compound; space group; functional; remark; formation energy [eV per atom]; experiment
In1 La2 Si2; Immm, #71; MS0; doubtful: it includes the strain energy of another functional's geometry; -0.58; -
I-copper tungsten sulfide; I-42m, #121; LDA; -; -0.54; -
Cu2 Hg1 Pb1 S4; I-42m, #121; GAM; -; -0.05; -
AuAg; P-3m1; r2SCAN+SOC; -; -0.03; Ag0.5Au0.5 (alloy, Fm-3m): formation enthalpy -0.95 kcal/mol (solid solution)
As1 Ca1 Cs1; P4/nmm, #129; r²SCAN; -; -1.06; -
Li3BrICl; Cc; PBEsol; -; -1.62; -
Ag2 Cd1 Se2 Si1 Te2; C2, #5; PBEsol; -; -0.21; -
Al1 Ti2 W1; P4/mmm, #123; PBEsol; -; -0.29; -
CuAgGe4P6; Cm; AM05; doubtful: it includes the strain energy of another functional's geometry; -0.04; -
Ba2MgCrO6; Fm-3m; LDA; doubtful: it includes the strain energy of another functional's geometry; -2.91; -
Cu1 Y3 Zn2; P4/mmm, #123; AM05; -; -0.29; -
Pb5 S1 Se1 Te3; R3m, #160; PBEsol; -; -0.21; -